DFT results

| Formula | Space group | Case | Theory | WF [eV] |
|---|---|---|---|---|
| yttrium mercury gallium germanide (Y3Hg2Ga4Ge2) | P-3m1 | (0001) surface | r2SCAN | 4.27 |
| (001)-oriented intermetallic Zr6CuAu2 surface | Fmmm | - | r2SCAN | 4.40 |
| zinc rhenium nitride (ZnRe3N6) | P6_3/mcm | (0001) surface | r2SCAN | 4.99 |
| Fe5Ni3 | P4/mmm | (103) surface | r2SCAN | 4.52 |
| iron zinc boride (Fe3Zn2B) | P4_132 | (110) surface | r2SCAN | 4.37 |
| L12 Fe3Al | Pm-3m | (111) surface | r2SCAN | 4.77 |
| Sc3InO2 | Pmmn | (001) surface | r2SCAN | 4.01 |
| (112)-oriented PtSbAs surface | Pnma | - | r2SCAN | 4.84 |
| hafnium sulfide (Hf2S) | P6_3/mmc | (20-21) surface | r2SCAN+rVV10 | 4.15 |
| cesium yttrium telluride (CsY3Te4) | R-3m | (0001) surface | r2SCAN+rVV10 | 1.76 |
| barium iridium antimonide (BaIrSb2) | Cmcm | (110) surface | r2SCAN+rVV10 | 2.83 |
| La2RuAl3 | P63/mmc | (21-30) surface | r2SCAN | 3.12 |
| (001)-oriented intermetallic Ru3Zn2Al2 surface | I4/mmm | - | r2SCAN | 3.88 |
| titanium silicide (Ti2Si) | Immm | (150) surface | r2SCAN | 4.04 |
| yttrium zirconium tin antimonide (Y3Zr2Sn2Sb) | Cmcm | (001) surface | r2SCAN | 3.08 |
| Mg5Pt11Ge2 | P4/mmm | (113) surface | r2SCAN | 4.64 |
| (10-16)-oriented intermetallic ErPt2Ga surface | P6_3/mmc | - | r2SCAN | 3.69 |
| (001)-oriented intermetallic FeSn4 surface | P4/mmm | - | r2SCAN | 4.03 |
| titanium antimonide (TiSb) | P2_13 | (100) surface | r2SCAN | 4.22 |
| Ba3PbN | Pm-3m | (111) surface | r2SCAN | 2.61 |
| Os2TaAl | Fm-3m | (211) surface | r2SCAN | 4.28 |
| lutetium hafnium gallium nitride (Lu4Hf6Ga2N5) | C2/m | (20-1) surface | PBEsol | 3.94 |
| (001)-oriented Ti4V2Ga2Ge4C3 surface | C2/c | - | PBEsol | 4.86 |
| (211)-oriented MnP-type ZrTe surface | - | - | r2SCAN | 3.58 |
| (311)-oriented intermetallic ZrCu2Zn surface | Fm-3m | - | r2SCAN | 4.12 |
| (112)-oriented intermetallic ZrPt5Al surface | P4/mmm | - | r2SCAN | 5.07 |
| nickel zinc aluminum germanide (Ni4Zn2AlGe) | P4/mmm | (112) surface, spin polarisation off | r2SCAN | 4.86 |
| actinium iridium carbide (Ac3IrC4) | C2/m | (001) surface | r2SCAN+rVV10 | 2.60 |
| SrHfZrOs3PtAl2 | Pmmn | (001) surface | PBEsol | 2.56 |
| zirconium sulfide (Zr2S) | P4/nmm | (001) surface | r2SCAN+rVV10 | 3.67 |
| calcium nickel silicide (Ca2NiSi3) | Pmmn | (001) surface, spin polarisation off | r2SCAN | 1.99 |
| V5Mn4Fe2 | R-3m | (11-20) surface | r2SCAN | 4.53 |